DFT results

Calculations on monoclinic WNi2Pd2 (space group Cm) with r2SCAN+rVV10 yield an electronic density of states near the Fermi level (within about 0.4 eV) of 0.822 states/eV per atom and a ΔE_mix vs. I4/m WPd4 and I4/m WNi4 of 61.97 meV/atom.